Crystal	System	Method	Remark	Transition level above valence band of 4H-SiC (+2/0) [eV]	Transition level above valence band of 4H-SiC (+1/0) [eV]
V_O near the SiO2/4H-SiC interface, polar (0001) and (000-1) faces	in a-SiO2 0.9 Å from interface 1, the Si-face 4H-SiC(0001)/a-SiO2 interface	r²SCAN	one site in one model; one charge is only metastable; the same calculation in HSE06 missed its lab check	-0.13	-0.57